Calculated properties

Formula & Space group & System & Theory & Remark & Result \\
\hline
Fe2CoNi & Pmmm & (110) surface, 4.0 Å film & LDA & - & density of states within about 0.2 eV of the Fermi level 1.040 states/eV per atom; spin polarisation near the Fermi level -61.15 %; largest spin moment on one atom 2.820 μB \\
HfTiSi4 & F222 & (110) surface, 4.3 Å film & rev-vdW-DF2 & - & density of states within about 0.2 eV of the Fermi level 0.506 states/eV per atom \\
tantalum carbide TaC & - & thin film exposing the (001) face, ~11 Å thick, outermost Ta replaced by Nb & PBE & - & density of states within about 0.2 eV of the Fermi level 0.337 states/eV per atom \\
hexagonal intermetallic GaSn & P6_3/mmc & (10-10)-oriented surface, thickness t = 11.5 Å & LDA & - & density of states within about 0.2 eV of the Fermi level 0.434 states/eV per atom \\
orthorhombic NbTa2CN2 & Amm2 & (010)-oriented surface, thickness t = 4.6 Å & r2SCAN & - & density of states within about 0.2 eV of the Fermi level 0.980 states/eV per atom \\
intermetallic AuBi2 & - & thin film exposing the (111) face, ~8 Å thick, outermost Bi replaced by Sn & r2SCAN+rVV10 & doubtful & density of states within about 0.2 eV of the Fermi level 0.253 states/eV per atom \\
Hf3Sb & P63/mmc & (0001) surface, 5.1 Å film & PBEsol & - & density of states within about 0.2 eV of the Fermi level 1.132 states/eV per atom \\
monoclinic Ti2BC & P2_1/m & (100)-oriented surface, thickness t = 8.7 Å & r2SCAN+rVV10 & - & density of states within about 0.2 eV of the Fermi level 0.332 states/eV per atom \\
intermetallic AgCuSn & - & thin film exposing the (001) face, ~13 Å thick, outermost Sn replaced by In & PBEsol & doubtful & density of states within about 0.2 eV of the Fermi level 0.415 states/eV per atom \\
PdAuSn8 & C222 & (010) surface, 5.9 Å film & r2SCAN & doubtful & density of states within about 0.2 eV of the Fermi level 0.170 states/eV per atom \\
monoclinic Hf3SSe3Te2 & Cm & - & PBE+D3(BJ) & - & density of states within about 0.2 eV of the Fermi level 0.170 states/eV per atom \\
tetragonal intermetallic Sc2Ni2Sn & P4/mbm & (100)-oriented surface, thickness t = 7.0 Å & r2SCAN & - & density of states within about 0.2 eV of the Fermi level 0.664 states/eV per atom \\
rock salt NbC & Fm-3m & - & r2SCAN & - & density of states within about 0.2 eV of the Fermi level 0.356 states/eV per atom; mean Fermi velocity 8.422 10⁵ m/s \\
cubic In & Im-3m & - & PBEsol & - & density of states within about 0.2 eV of the Fermi level 0.470 states/eV per atom; mean Fermi velocity 14.89 10⁵ m/s \\
RuCoAl2 & P21 & (001) surface, 9.3 Å film & RPBE & - & density of states within about 0.2 eV of the Fermi level 1.071 states/eV per atom \\
tetragonal intermetallic CrAu4 & I4/m & (110)-oriented surface, thickness t = 13.9 Å & LDA & - & density of states within about 0.2 eV of the Fermi level 0.539 states/eV per atom; spin polarisation near the Fermi level 36.41 %; largest spin moment on one atom 3.493 μB \\
WMoC & I-4m2 & (100) surface, 4.3 Å film & PBE & - & density of states within about 0.2 eV of the Fermi level 0.565 states/eV per atom \\
Ti & - & thin film exposing the (0001) face, around 12 Å in thickness & PBEsol & - & density of states within about 0.2 eV of the Fermi level 0.966 states/eV per atom \\
monoclinic intermetallic Ru2PtNi & Cm & (010)-oriented surface, thickness t = 8.0 Å & PBE & - & density of states within about 0.2 eV of the Fermi level 1.516 states/eV per atom \\
AlMn2B2 MAB phase & Cmmm & (100)-oriented surface, thickness t = 7.2 Å & PBE & - & density of states within about 0.2 eV of the Fermi level 0.557 states/eV per atom; spin polarisation near the Fermi level 9.10 %; largest spin moment on one atom 2.468 μB \\
NiCu & P-6m2 & (11-20) surface, 8.6 Å film & optB86b-vdW & - & density of states within about 0.2 eV of the Fermi level 1.149 states/eV per atom; spin polarisation near the Fermi level -37.47 %; largest spin moment on one atom 0.348 μB \\
SnGe & P-6m2 & (0001) surface, 7.2 Å film, hydrogen-capped & PBE & - & density of states within about 0.2 eV of the Fermi level 0.025 states/eV per atom; surface energy relative to the bulk and H2 molecules 0.395 J/m² \\
orthorhombic zirconium titanium silicide ZrTiSi4 & Amm2 & (010)-oriented surface, thickness t = 3.6 Å & PBEsol & - & density of states within about 0.2 eV of the Fermi level 0.998 states/eV per atom \\
trigonal vanadium selenide VSe2 & P-3m1 & 2D slab, 1L nanosheet & LDA & not the ground state & density of states within about 0.2 eV of the Fermi level 0.849 states/eV per atom; largest spin moment on one atom 0.001 μB \\